Computed values

Tantalum at the zirconium position (next to 1 B and 5 N) in BN4Zr5 [No. 87] (1 of 15 replaced) was studied in DFT-LDA, where its density of states within about 0.4 eV of the Fermi level equals 0.301 states/eV per atom.
Within HSE, Mo3SnS6Se2 [P3m1] (remark: doubtful: the average over energy may be far from the value at the Fermi level itself, and can even change the other way) is found to have a density of states within about 0.4 eV of the Fermi level of 0.033 states/eV per atom.
Within HSE, zirconium at the tungsten position in beta-BW (1 of 14 replaced) is found to have a density of states within about 0.4 eV of the Fermi level of 0.299 states/eV per atom.
Within r²SCAN, a neutral oxygen interstitial in Ag2Al6Ga [No. 12] (supercell of 27 atoms) (remark: doubtful) is found to have a density of states within about 0.4 eV of the Fermi level of 0.349 states/eV per atom.
Gallium at the silicon position (next to 1 Hf, 3 Ni, 1 Si and 4 Zr) in Hf2Ni2Si3Zr [No. 12] (8.33% Ga-doped) was studied in r²SCAN, where its density of states within about 0.4 eV of the Fermi level equals 0.519 states/eV per atom.
A neutral vacancy on the silicon sublattice in IrSiTi [No. 62] (supercell of 24 atoms) was studied in revTPSS (remark: doubtful: the average over energy may be far from the value at the Fermi level itself, and can even change the other way), where its density of states within about 0.4 eV of the Fermi level equals 0.631 states/eV per atom.
As substituting for Al (next to 6 Al and 8 Ru) in Ru2Al3 [I4/mmm] (3.7% As) was studied in SCAN+rVV10, where its density of states within about 0.4 eV of the Fermi level equals 0.251 states/eV per atom.
Within HSEsol, a neutral xenon interstitial in BaCa6Mg2 [No. 123] (supercell of 36 atoms) is found to have a density of states within about 0.4 eV of the Fermi level of 0.892 states/eV per atom.
AuCuGe4P4 [No. 13] was studied in DFT-LDA, where its density of states within about 0.4 eV of the Fermi level equals 0.314 states/eV per atom.
A neutral nickel antisite on the gallium site in Fe3GaNi4 [No. 139] (supercell of 32 atoms) was studied in r²SCAN, where its density of states within about 0.4 eV of the Fermi level equals 0.600 states/eV per atom, its spin polarisation near the Fermi level equals -50.32 %, its net spin moment of the cell equals 46.07 μB and its largest spin moment on one atom equals 3.072 μB.
Within HSE, phosphorus at the sulfur position in Ag2CuS4Sb [No. 121] (1 of 16 replaced) is found to have a density of states within about 0.4 eV of the Fermi level of 0.128 states/eV per atom.
KScRu2O6 [Imm2] was studied in HSE (remark: doubtful: the run may have ended in a false, metastable or unconverged electronic or spin state), where its density of states within about 0.4 eV of the Fermi level equals 0.179 states/eV per atom and its spin polarisation near the Fermi level equals -100 %.